Within r²SCAN+rVV10, Ti₂AuZnSb₃ (Cm, no. 8) is found to have a formation energy of -0.4 eV/atom. Within r²SCAN+U, Ho2CrO5 (C2/c) is found to have a density of 7.05 g/cm³ and an energy above competing phases of 66 meV/atom.